Simulation summary

r²SCAN gives MnCo3H4 in Pm-3m a Mn 3d contribution to N(E_F) in states per eV per Mn atom of 0.24, a Co 3d contribution to N(E_F) in states per eV per Co atom of 0.45 and a H 1s contribution to N(E_F) in states per eV per H atom of 0.042.
r²SCAN predicts that Y2Pt4Zn3Al in P-4m2 has an Y 4d contribution to N(E_F) in states per eV per Y atom of 0.76, a Pt 5d contribution to N(E_F) in states per eV per Pt atom of 0.21, a Zn 3d contribution to N(E_F) in states per eV per Zn atom of 0.015 and an Al 3p contribution to N(E_F) in states per eV per Al atom of 0.55.
r²SCAN gives Mg1 Pd8 in I4/mmm, No. 139 a Pd 4d contribution to N(E_F) in states per eV per Pd atom of 1.42.
r²SCAN predicts that Mn1 Ni2 Zr2 in Immm, No. 71 has a Zr 4d contribution to N(E_F) in states per eV per Zr atom of 1.11, a Mn 3d contribution to N(E_F) in states per eV per Mn atom of 0.45 and a Ni 3d contribution to N(E_F) in states per eV per Ni atom of 0.45.
r²SCAN predicts that Sr4Pd3In in Pmm2 has a Sr 4d contribution to N(E_F) in states per eV per Sr atom of 0.34, a Pd 4d contribution to N(E_F) in states per eV per Pd atom of 0.11, an In 5s contribution to N(E_F) in states per eV per In atom of 0.030 and an In 5p contribution to N(E_F) in states per eV per In atom of 0.75.
r²SCAN gives Ba1 Ga2 Mg1 Zn2 in P-3m1, No. 164 a Ba 5d contribution to N(E_F) in states per eV per Ba atom of 0.84, a Zn 3d contribution to N(E_F) in states per eV per Zn atom of 0.013, a Ga 4s contribution to N(E_F) in states per eV per Ga atom of 0.019 and a Ga 4p contribution to N(E_F) in states per eV per Ga atom of 0.61.
r²SCAN gives CuCoTe4 in C2/m a Cu 3d contribution to N(E_F) in states per eV per Cu atom of 0.12, a Co 3d contribution to N(E_F) in states per eV per Co atom of 0.46, a Te 5s contribution to N(E_F) in states per eV per Te atom of 0.019 and a Te 5p contribution to N(E_F) in states per eV per Te atom of 0.38.
r²SCAN gives Heusler Pd2HfAl a Pd 4d contribution to N(E_F) in states per eV per Pd atom of 0.32, a Hf 5d contribution to N(E_F) in states per eV per Hf atom of 0.91 and an Al 3p contribution to N(E_F) in states per eV per Al atom of 0.43.
r²SCAN predicts that La2Sc2Ge2H in I4/mmm has a La 5d contribution to N(E_F) in states per eV per La atom of 0.55, a La 4f contribution to N(E_F) in states per eV per La atom of 0.052, a Sc 3d contribution to N(E_F) in states per eV per Sc atom of 0.90, a Ge 4s contribution to N(E_F) in states per eV per Ge atom of 0.004, a Ge 4p contribution to N(E_F) in states per eV per Ge atom of 0.083 and a H 1s contribution to N(E_F) in states per eV per H atom of 0.004.
r²SCAN predicts that B4 Mg1 Mn1 in P6/mmm, No. 191 has a Mn 3d contribution to N(E_F) in states per eV per Mn atom of 0.57 and a B 2p contribution to N(E_F) in states per eV per B atom of 0.24.
r²SCAN gives As1 S2 Sc6 Te3 in C2/m, No. 12 a Sc 3d contribution to N(E_F) in states per eV per Sc atom of 0.76, an As 4s contribution to N(E_F) in states per eV per As atom of 0.004, an As 4p contribution to N(E_F) in states per eV per As atom of 0.048, a Te 5s contribution to N(E_F) in states per eV per Te atom of 0.004, a Te 5p contribution to N(E_F) in states per eV per Te atom of 0.071 and a S 3p contribution to N(E_F) in states per eV per S atom of 0.028.
r²SCAN predicts that Pd1 Ta1 Ti1 in P4/nmm, No. 129 has a Ti 3d contribution to N(E_F) in states per eV per Ti atom of 0.70, a Ta 5d contribution to N(E_F) in states per eV per Ta atom of 0.95 and a Pd 4d contribution to N(E_F) in states per eV per Pd atom of 0.16.
r2SCAN+rVV10 gives Cl6 Cs2 Cu1 Ru1 in P-3m1, No. 164 a Cu 3d contribution to N(E_F) in states per eV per Cu atom of 0.68, a Ru 4d contribution to N(E_F) in states per eV per Ru atom of 0.54 and a Cl 3p contribution to N(E_F) in states per eV per Cl atom of 0.088.
r²SCAN gives Al1 Cr1 Ni1 Ru1 in F-43m, No. 216 a Cr 3d contribution to N(E_F) in states per eV per Cr atom of 0.90, a Ni 3d contribution to N(E_F) in states per eV per Ni atom of 0.089, a Ru 4d contribution to N(E_F) in states per eV per Ru atom of 0.66 and an Al 3p contribution to N(E_F) in states per eV per Al atom of 0.11.
r²SCAN gives Hf5 Ru4 V1 in P4/mmm, No. 123 a Hf 5d contribution to N(E_F) in states per eV per Hf atom of 0.19, a V 3d contribution to N(E_F) in states per eV per V atom of 0.22 and a Ru 4d contribution to N(E_F) in states per eV per Ru atom of 0.11.
r²SCAN gives As1 La2 Pd8 in Amm2, No. 38 a La 5d contribution to N(E_F) in states per eV per La atom of 0.28, a La 4f contribution to N(E_F) in states per eV per La atom of 0.046, a Pd 4d contribution to N(E_F) in states per eV per Pd atom of 0.31, an As 4s contribution to N(E_F) in states per eV per As atom of 0.033 and an As 4p contribution to N(E_F) in states per eV per As atom of 0.53.
r²SCAN gives Ni4 Zn9 Zr11 in Cmmm, No. 65 a Zr 4d contribution to N(E_F) in states per eV per Zr atom of 0.88, a Ni 3d contribution to N(E_F) in states per eV per Ni atom of 0.37 and a Zn 3d contribution to N(E_F) in states per eV per Zn atom of 0.014.
r²SCAN predicts that Co2 Rh1 W1 in Cmcm, No. 63 has a W 5d contribution to N(E_F) in states per eV per W atom of 0.35, a Co 3d contribution to N(E_F) in states per eV per Co atom of 0.51 and a Rh 4d contribution to N(E_F) in states per eV per Rh atom of 0.34.
r²SCAN gives In1 Ru5 Si4 in P4/mmm, No. 123 a Ru 4d contribution to N(E_F) in states per eV per Ru atom of 0.24, an In 5s contribution to N(E_F) in states per eV per In atom of 0.018, an In 5p contribution to N(E_F) in states per eV per In atom of 0.16 and a Si 3p contribution to N(E_F) in states per eV per Si atom of 0.074.
r2SCAN+rVV10 predicts that Ag2 Ba1 Sb2 Sn1 in P-3m1, No. 164 has a Ba 5d contribution to N(E_F) in states per eV per Ba atom of 0.047, an Ag 4d contribution to N(E_F) in states per eV per Ag atom of 0.015, a Sn 5s contribution to N(E_F) in states per eV per Sn atom of 0.007, a Sn 5p contribution to N(E_F) in states per eV per Sn atom of 0.054, a Sb 5s contribution to N(E_F) in states per eV per Sb atom of 0.008 and a Sb 5p contribution to N(E_F) in states per eV per Sb atom of 0.086.
r²SCAN predicts that Co3 Ge1 La2 in R-3m, No. 166 has a La 5d contribution to N(E_F) in states per eV per La atom of 0.39, a La 4f contribution to N(E_F) in states per eV per La atom of 0.073, a Co 3d contribution to N(E_F) in states per eV per Co atom of 0.66, a Ge 4s contribution to N(E_F) in states per eV per Ge atom of 0.020 and a Ge 4p contribution to N(E_F) in states per eV per Ge atom of 0.32.
r²SCAN gives Ni1 Rh4 Ti5 in P4/mmm, No. 123 a Ti 3d contribution to N(E_F) in states per eV per Ti atom of 1.28, a Ni 3d contribution to N(E_F) in states per eV per Ni atom of 0.72 and a Rh 4d contribution to N(E_F) in states per eV per Rh atom of 0.70.
r²SCAN gives AuInGa2 in R3m an Au 5d contribution to N(E_F) in states per eV per Au atom of 0.083, an In 5s contribution to N(E_F) in states per eV per In atom of 0.12, an In 5p contribution to N(E_F) in states per eV per In atom of 0.22, a Ga 4s contribution to N(E_F) in states per eV per Ga atom of 0.094 and a Ga 4p contribution to N(E_F) in states per eV per Ga atom of 0.29.
r²SCAN gives As2 Ba1 Cu4 in Cmmm, No. 65 a Ba 5d contribution to N(E_F) in states per eV per Ba atom of 0.31, a Cu 3d contribution to N(E_F) in states per eV per Cu atom of 0.19, an As 4s contribution to N(E_F) in states per eV per As atom of 0.015 and an As 4p contribution to N(E_F) in states per eV per As atom of 0.61.
r²SCAN gives Au3 Fe1 Pd4 in P4/mmm, No. 123 a Fe 3d contribution to N(E_F) in states per eV per Fe atom of 0.33, a Pd 4d contribution to N(E_F) in states per eV per Pd atom of 0.25 and an Au 5d contribution to N(E_F) in states per eV per Au atom of 0.11.
r²SCAN predicts that YSc2RhPd2Sn3 in Amm2 has an Y 4d contribution to N(E_F) in states per eV per Y atom of 0.48, a Sc 3d contribution to N(E_F) in states per eV per Sc atom of 0.55, a Rh 4d contribution to N(E_F) in states per eV per Rh atom of 0.18, a Pd 4d contribution to N(E_F) in states per eV per Pd atom of 0.097, a Sn 5s contribution to N(E_F) in states per eV per Sn atom of 0.011 and a Sn 5p contribution to N(E_F) in states per eV per Sn atom of 0.19.
r²SCAN predicts that Fe2RhPd5 in Pbam has a Fe 3d contribution to N(E_F) in states per eV per Fe atom of 0.40, a Rh 4d contribution to N(E_F) in states per eV per Rh atom of 0.75 and a Pd 4d contribution to N(E_F) in states per eV per Pd atom of 0.46.
r²SCAN predicts that Ag1 Ca5 Pt4 in P4/mmm, No. 123 has a Ca 3d contribution to N(E_F) in states per eV per Ca atom of 0.12, a Pt 5d contribution to N(E_F) in states per eV per Pt atom of 0.074 and an Ag 4d contribution to N(E_F) in states per eV per Ag atom of 0.017.
r²SCAN gives Au4 Ga3 La2 Pd1 in P-4m2, No. 115 a La 5d contribution to N(E_F) in states per eV per La atom of 0.87, a La 4f contribution to N(E_F) in states per eV per La atom of 0.13, a Pd 4d contribution to N(E_F) in states per eV per Pd atom of 0.27, an Au 5d contribution to N(E_F) in states per eV per Au atom of 0.12, a Ga 4s contribution to N(E_F) in states per eV per Ga atom of 0.054 and a Ga 4p contribution to N(E_F) in states per eV per Ga atom of 0.69.
r²SCAN gives Pd4 Ti5 Zn1 in Pmmm, No. 47 a Ti 3d contribution to N(E_F) in states per eV per Ti atom of 1.11, a Pd 4d contribution to N(E_F) in states per eV per Pd atom of 0.26 and a Zn 3d contribution to N(E_F) in states per eV per Zn atom of 0.019.
r2SCAN+rVV10 gives Ag7 Te5 in C2/m, No. 12 an Ag 4d contribution to N(E_F) in states per eV per Ag atom of 0.13, a Te 5s contribution to N(E_F) in states per eV per Te atom of 0.009 and a Te 5p contribution to N(E_F) in states per eV per Te atom of 0.76.
r²SCAN gives La4 Pd5 Pt2 in P2/m, No. 10 a La 5d contribution to N(E_F) in states per eV per La atom of 0.64, a La 4f contribution to N(E_F) in states per eV per La atom of 0.057, a Pd 4d contribution to N(E_F) in states per eV per Pd atom of 0.19 and a Pt 5d contribution to N(E_F) in states per eV per Pt atom of 0.18.